r2SCAN run on rhombohedral CaZnAsH (R-3m, no. 166) finished: mean atomic volume = 17.8 Å³ per atom
r2SCAN+rVV10 run on Cs2PbSnF6 (R3) finished: formation enthalpy = -2.71 eV per atom